crystal, system, theory, remark, "segregation energy from its most stable form, off the lattice sites beside an empty Cu site, in bulk CuAl2 (negative if bound) (most stable site) [eV]"
Cl substituted on the Cu sublattice at the Al-terminated θ-CuAl2(001) ‖ Ta-terminated WC-type TaN(0001) coincidence interface, "Γ = 1/1.08 atoms/nm², 3:15 interface supercell, twisted by 15°, TaN lattice strained 0.1% and -3.7%", DFT-PBEsol, "not checked against measurements; an idealized interface, with no sites tried inside the TaN; the solute relaxes over 1 Å off that site", -1.75